Calculated properties

compound  case  method  remark  result
amorphous HfO₂ surface with an OH density of 6.7 nm⁻²  tris(methylcyclopentadienyl)yttrium adsorbed on a full inhibitor layer of (dimethylamino)trimethylsilane (bound by SiMe3(NMe2) + H* → SiC3H9* + C2H7N; 2.5 per nm²), 1.19 nm² surface unit cell  optB88-vdW//r2SCAN+rVV10  not checked against measurements; one patch of a glass that a learned potential made  molecular adsorption energy (negative if bound) -1.22 eV
Ru(0001)-(1×1)-H with H in fcc sites  reaction Hf(MeCp)2Me(OMe) → Hf(MeCp)2(OMe)* + Me* (Hf(MeCp)2Me(OMe) = methoxo(methyl)bis(methylcyclopentadienyl)hafnium), surface cell area 1.01 nm², p = 10 Pa  transition-state theory on r2SCAN+rVV10  this method missed its lab check on sticking probabilities; another reaction may be faster; crowded by its periodic images; from a constrained structure, not a true saddle; the product can fall back, so it assumes a further step that takes 1 s; with estimated vibrations  log10 of the net rate per site in s⁻¹, ignoring competing reactions (150 °C) -13.0; log10 of the net rate per site in s⁻¹, ignoring competing reactions (250 °C) -13.6; log10 of the net rate per site in s⁻¹, ignoring competing reactions (350 °C) -13.9; log10 of the net rate per site in s⁻¹, ignoring competing reactions (450 °C) -14.1
methylated amorphous SiO2 (a model of SiOCH), with 2.8 Si-CH3 and 1.4 OH per nm², carrying the product of O-H* + Mo(PhEt)2 → O-Mo(PhEt)(PhEt·H)*  reaction Mo(PhEt)(PhEt·H)* + H2 → Mo(PhEt·H)(H2)* + PhEt (with the co-reactant's H-H bond parted), 1.45 nm² surface unit cell  HSE06-D3(BJ)//r2SCAN+rVV10  not checked against measurements; a lower path may exist; an approximate top, which may be no true saddle; its electronic state is in doubt; one patch of a glass that a learned potential made; the precursor's own reaction is doubtful; the slab may have a lower form  activation barrier (from the adsorbed state) 1.01 eV; transition-state energy (relative to the separated reactants) 0.92 eV
clean (100)-oriented TiN surface  H2 adsorbed on a full inhibitor layer of butylamine (bound by BuNH2 → C4H10N* + ½ H2; 5.6 per nm²), surface cell area 1.78 nm², p = 10 Pa  transition-state theory on optB88-vdW//r2SCAN+rVV10  r2SCAN+rVV10 missed its lab check on layers' densities and losses  log10 of the equilibrium fractional coverage by the intact molecule, ignoring reactions (250 °C) -10.5